1. Mo$_2$S$_3$Te (P2/m), 2D sheet, 1 monolayer: SCAN+rVV10 (remark: doubtful: it includes the strain energy of another functional's geometry) E$_{form}$ -0.74 eV atom⁻¹
2. CsReCl6 (R-3): r²SCAN E$_{form}$ -1.25 eV atom⁻¹